formula & space group & system & theory & remark & result \\
\hline
TiW2Mo4Al & R-3m & neutral W-on-Ti antisite, 32-atom cell, from the pure elements & r²SCAN+rVV10+SOC & - & formation energy 0.2 eV \\
Rh$_2$W (010) surface & Pnma & 8.7 Å film & r²SCAN & - & mean distance to the nearest neighbour 2.579 Å; distance between the film's outermost nuclei 6.594 Å; shortest distance between two atoms 2.558 Å \\
InY$_3$Mg$_2$ & P4/mmm & - & GGA-PBEsol & - & density of states within about 0.2 eV of the Fermi level 1.036 states/eV per atom; shear modulus (Hill average) 28.79 GPa; Young's modulus (Hill average) 72.65 GPa; elastic constant C11 67.15 GPa; elastic constant C12 42.26 GPa; elastic constant C13 42.63 GPa \\
AgPt$_4$La & F$\bar{4}$3m & Cd$_{Ag}$, 1 in 4 & r²SCAN-L & - & substitution energy -0.6 eV \\
BiCuSr (11$\bar{2}$0) surface & P6$_3$/mmc & 9.2 Å film & HSE & - & calculated band gap 0.9 eV \\
Ti$_2$WMoC$_3$ & #1 & $\mathrm{Hf_{Ti}}$ (site 2 of 2), on 1 of 8 sublattice sites & r²SCAN & - & substitution energy 0.3 eV \\
AlCu$_4$ & - & thin (110)-oriented layer, about 12 Å thick ({210} on the underlying cubic axes), with Ir for the outermost Cu & r²SCAN & - & work function 4.7 eV \\
Mn$_2$MgP$_2$O$_8$F$_2$ & P$\bar{1}$ & V$_{O}^{0}$ (site 4 of 4), 30-atom cell & PBEsol+DMFT & - & largest lasting moment of a d shell in the paramagnet 4.554 μB; largest instantaneous moment of a d shell 4.606 μB \\
PbSr$_4$O$_6$ & R$\bar{3}$c & - & r²SCAN & - & density 6.115 g/cm³; mean distance to the nearest neighbour 2.328 Å; lattice constant a 10.05 Å; lattice constant c 12.17 Å; mean distance from Pb to its 6 nearest neighbours 2.204 Å \\
CsCdAs & P4/nmm & - & GGA-PBEsol & - & elastic constant C33 23.83 GPa; elastic constant C44 9.97 GPa; Poisson's ratio (Hill average) 0.224; longitudinal speed of sound in a polycrystal 2.609 km/s; transverse speed of sound in a polycrystal 1.557 km/s; elastic Debye temperature 164.1 K \\
MoVTa$_4$ & I4/mmm & - & HISS & - & density of states within about 0.4 eV of the Fermi level 0.902 states/eV per atom; energy of mixing from Ta2Mo and Ta2V in the P4/mmm structure 4.100 meV/atom \\
Nb$_2$SrBa$_3$O$_9$ & P$\bar{3}$m1 & Zr$_{Nb}$, 1 in 4 & HSE & doubtful: it includes the strain energy of another functional's geometry & substitution energy 1.6 eV \\
cubic perovskite lead metagermanate & - & - & r²SCAN & - & shear modulus (Hill average) 120.6 GPa; Young's modulus (Hill average) 299.6 GPa; elastic constant C11 303.4 GPa; elastic constant C12 138.0 GPa; elastic constant C44 155.4 GPa; Poisson's ratio (Hill average) 0.241 \\
Ge$_2$SnF$_8$ & C2/m & ultrathin sheet, 1 layer & optB88-vdW & - & electron affinity 3.7 eV \\
In$_2$Tl$_3$I$_5$ (110) surface & C2/m & 9.2 Å film & MS-B86bl & doubtful: it includes the strain energy of another functional's geometry & surface energy 0.1 J/m² \\
ordered Ga$_{0.875}$Al$_{0.125}$Te$_{0.5}$Se$_{0.5}$ & P3m1 & Pb$_{Ga}$ (site 5 of 7), 1 in 21 & MS1 & doubtful: it includes the strain energy of another functional's geometry & substitution energy 1.6 eV \\